As measured, Mg (P63/mmc) has a shear modulus of 16.5 GPa (cast). As measured, Mg (hexagonal, P63/mmc) has a Young's modulus of 44.7 GPa (298 K). At the r²SCAN+D3(BJ) level, Mg (Im-3m) shows a density of states N(E) averaged over approximately E$_F$ ± 0.4 eV of 0.393 states/eV per atom, a shear modulus (VRH average) of 13.19 GPa, a VRH Young's modulus of 35.73 GPa, a single-crystal elastic constant C11 of 42.31 GPa, a single-crystal elastic constant C12 of 40.15 GPa and a single-crystal elastic constant C44 of 38.94 GPa.

According to DFT (PBEsol), a neutral Al vacancy (4-fold site) in a sheet of CuAl2S4 (28-atom cell) (remark: doubtful) has an E$_{vac}$ − E$_F$ of 6.31 eV.

Experimentally, Sb2Se3 (Pnma) has a formation enthalpy of -30.5 kcal/mol (298 K, high-temperature calorimetry). According to DFT-LDA, orthorhombic Sb$_2$Se$_3$ (Pnma) (remark: doubtful: it includes the strain energy of another functional's geometry) has an E$_{form}$ of -0.27 eV per atom.

According to DFT (PBE), the (11-20) surface of rhombohedral Ag$_2$In (R3m) (6.1 Å film) (remark: doubtful) has a density of states N(E) averaged over approximately E$_F$ ± 0.2 eV of 0.422 states/eV per atom.

At the SevenNet-0 (machine-learned potential) level, the (11-20) surface of rhombohedral Al$_2$NP (R-3m) (6.3 Å film) shows an E$_{surf}$ of 0.43 J/m^2.

At the DFT (PBEsol) level, rhombohedral Ga$_4$Al$_{12}$SiN$_{15}$ (R3m) shows a largest local magnetic moment (spin contribution) of 0.195 μ_B.

At the DFT-LDA level, the (110) surface of tetragonal CoNiAl$_2$ (P4/mmm) (6.0 Å film) shows a density of states N(E) averaged over approximately E$_F$ ± 0.2 eV of 0.679 states/eV per atom.

According to DFT (PBE), the (11-20) surface of rhombohedral CoPtSi$_4$ (R-3m) (3.9 Å film) has an E$_{surf}$ of 1.33 J/m^2.

At the HSE06 hybrid DFT level, a substitutional As impurity at the S site (site 3 of 3) in a sheet of ordered Hf$_{0.8}$Zr$_{0.2}$S$_2$ (10% As) (remark: doubtful: the cells may be in different spin or electronic states, so their differences needn't come from the stated change) shows a calculated largest gap near E$_F$ of 1.147 eV.

According to DFT (PBE), Al substituting for Si in B20 CoSi (P213) (1 in 16) has an a-axis length of 4.439 Å, an average distance from the impurity site to the 13 nearest atoms of 2.569 Å and a relative change in mean atomic volume of 0.670 %.

At the DFT (PBEsol) level, monoclinic ZnCd$_2$Sn$_3$O$_6$ (Cm) shows an average bond length from Cd to its 4 closest atoms of 2.282 Å and an average bond length from Zn to its 4 closest atoms of 2.092 Å.

According to DFT-LDA, the (001) surface of body-centered cubic K (7.8 Å film) (remark: doubtful) has a density of states N(E) averaged over approximately E$_F$ ± 0.2 eV of 0.782 states/eV per atom.